First-principles data

tantalum molybdenum tungsten nitride Ta₄MoW₃N₄ (I4mm); WC (remark: doubtful: it includes the strain energy of another functional's geometry); energy of mixing ΔE_mix (reference states: TaMoN and TaWN, both in space group P4/nmm) -0.884 meV/atom